* clean Cu(111), reaction HfCl4 → HfCl3* + Cl* at a full inhibitor layer of diethyl sulfide (bound by Et2S → C4H9S* + ½ H2; 2.7 per nm²), less one molecule per cell,, 1.48 nm² periodic slab model: r2SCAN+rVV10 (remark: the inhibitors move aside, over an unknown barrier) Bader charge on the reacting Cu atom in the transition state 0.02 e, Bader charge on the reacting Hf atom in the transition state 2.19 e, Bader charge on the reacting Cl atom in the transition state -0.61 e